formula	space group	theory	K_0 [GPa]
MnP-type MoAs	Pnma	DFT-PBEsol	192